When γ-CuI [F-43m] is calculated with PBE+D3(BJ), the theoretical smallest direct gap is 1.240 eV. As measured, CuI (F-43m) has a band gap of 3.1 eV (approximate value).
When TiSiC2 [P3m1] is calculated with DFT-LDA, the theoretical smallest direct gap is 1.000 eV.
We ran GGA-PBEsol on Be5Pt [F-43m] and found that its theoretical smallest direct gap is 0.760 eV.
We ran optB88-vdW on zinc indium selenide [I-4] ((001) biaxial strain, ε = +2.25%) and found that its theoretical smallest direct gap is 0.943 eV. As measured, unstrained ZnIn2Se4 (thiogallate, I-4) has a smallest direct gap of 1.82 eV (300 K, optical).
We ran GGA-PBEsol on Ca5ZnO6 [P-3m1] and found that its theoretical smallest direct gap is 3.575 eV.
We ran GW (G0W0@PBE) on CdI2-type magnesium iodide ((0001) biaxial strain, ε = +2%) and found that its theoretical smallest direct gap is 5.156 eV.
We ran GGA-PBE on TaNbO5 [Pmm2] (-2% uniaxial strain along [001]) and found that its theoretical smallest direct gap is 2.489 eV.
We ran B3LYP on Au5HCl4 [I4/mmm] and found that its theoretical smallest direct gap is 1.230 eV.